formula & system & functional & remark & Mo-O bond length in the transition state (breaking bond) [Å] & TS imaginary mode frequency with a frozen slab (absolute value) [cm⁻¹] & net Bader charge of the adsorbate at the transition state [e] & zero-point vibrational energy correction to the forward reaction barrier [eV] \\
\hline
the reaction Mo(acac)* → Mo* + acac* on Mo(110) & acac: acetylacetonate & rev-vdW-DF2 & the barrier may be far too high, as the path may not begin at the reactant's lowest pose & 2.84 & 72 & -1.70 & 0.00 \\
formation of Mo(NH$_{3}$)* and OH* from Mo(NH$_{3}$)(OH)* on the Mo/N-terminated (001) facet of β-phase Mo$_{2}$N & - & rev-vdW-DF2 & - & 3.04 & 100 & -0.32 & -0.04 \\
fragmentation of adsorbed MoO(OH) into MoO and OH adspecies on Si-terminated t-MoSi$_{2}$(112) & - & rev-vdW-DF2 & - & 2.75 & 104 & -1.62 & 0.01 \\
elementary step MoOBr$_{4}$* + * → MoBr$_{4}$* + O* on Mo$_{3}$Si(110) with Si termination & - & rev-vdW-DF2 & - & 2.77 & 130 & -2.19 & -0.01 \\